Simulation summary

With PBEsol, we obtain for TaSi2C3 (space group P3m1) an enthalpy of formation of 0.47 eV atom⁻¹.
With r²SCAN+D3(BJ), we obtain for beta-RbCO2 an enthalpy of formation of -1.72 eV atom⁻¹.
With TM, we obtain for Mo1 Ta5 V4 (space group No. 8) (remark: doubtful: it includes the strain energy of another functional's geometry) an enthalpy of formation of -0.01 eV atom⁻¹.
With r2SCAN, we obtain for Al4 Mo1 Ru1 (space group No. 65) (remark: doubtful: it includes the strain energy of another functional's geometry) an enthalpy of formation of -0.39 eV atom⁻¹.
Calculations on Hf8 Os3 Ru1 Ti4 (space group No. 139) with SevenNet-l3i5 (machine-learned potential) yield an enthalpy of formation of -0.37 eV atom⁻¹.
Calculations on Zn4SSePoTe (space group I-4) with PBEsol yield an enthalpy of formation of -0.45 eV atom⁻¹.
With r²SCAN+D3(BJ)+SOC, we obtain for Au1 Ba2 Se1 (space group No. 63) (remark: doubtful: it includes the strain energy of another functional's geometry) an enthalpy of formation of -1.53 eV atom⁻¹.
Calculations on a free-standing 2D crystal of Mo1 Se4 Ti1 (space group No. 12) (1-layer) with PET-OMat-S (machine-learned potential) (remark: doubtful: it includes the strain energy of another functional's geometry) yield an enthalpy of formation of -0.79 eV atom⁻¹.
With HSE06, we obtain for Mn1 S3 Se3 Ti2 (space group No. 8) (remark: doubtful: it includes the strain energy of another functional's geometry) an enthalpy of formation of -1.09 eV atom⁻¹.
With r2SCAN, we obtain for La2GaAl5 (space group Amm2) an enthalpy of formation of -0.52 eV atom⁻¹.
With rev-vdW-DF2, we obtain for Cr2 S6 Ta1 (space group No. 162) an enthalpy of formation of -0.88 eV atom⁻¹.
With vdW-DF-cx, we obtain for Ir1 Ni3 Se8 (space group No. 164) (remark: doubtful: it includes the strain energy of another functional's geometry) an enthalpy of formation of -0.30 eV atom⁻¹.
With PET-OMAD-S (machine-learned potential), we obtain for Al3 Rh2 Ti1 (space group No. 123) an enthalpy of formation of -0.84 eV atom⁻¹.
With r2SCAN, we obtain for CoFCl (space group P21/m) (remark: doubtful: it includes the strain energy of another functional's geometry) an enthalpy of formation of -1.59 eV atom⁻¹.
With LDA, we obtain for Ge1 La4 P2 (space group No. 63) (remark: doubtful: it includes the strain energy of another functional's geometry) an enthalpy of formation of -1.13 eV atom⁻¹.
With PBEsol, we obtain for K2 S2 Sc2 Se1 Te1 (space group No. 8) an enthalpy of formation of -1.58 eV atom⁻¹.
With WC, we obtain for As1 In3 P1 Sb1 (space group No. 6) (remark: doubtful: it includes the strain energy of another functional's geometry) an enthalpy of formation of -0.14 eV atom⁻¹.
Calculations on Fe2CoGe (space group F-43m) with MACE-MPA-0 (machine-learned potential) yield an enthalpy of formation of -0.13 eV atom⁻¹.
With HSE06+D3(BJ), we obtain for Al2 Se3 (space group No. 36) an enthalpy of formation of -0.97 eV atom⁻¹. When Al2 Se3 (phase not stated) is measured, the formation enthalpy is -135 kcal/mol (298 K).
With PBEsol, we obtain for NbCu2 (space group P63/mmc) an enthalpy of formation of 0.06 eV atom⁻¹.
With PBEsol, we obtain for In6 S12 Se1 Te2 (space group No. 87) an enthalpy of formation of -0.38 eV atom⁻¹.
Calculations on Hg3 S2 Se1 (space group No. 36) with BEEF-vdW (remark: doubtful: it includes the strain energy of another functional's geometry) yield an enthalpy of formation of -0.04 eV atom⁻¹.
With SevenNet-l3i5 (machine-learned potential), we obtain for Ba1 Bi1 Cl1 I5 Li1 (space group No. 1) an enthalpy of formation of -1.27 eV atom⁻¹.
With WC, we obtain for Co3 Fe1 Sn4 (space group No. 229) (remark: doubtful: it includes the strain energy of another functional's geometry) an enthalpy of formation of 0.10 eV atom⁻¹.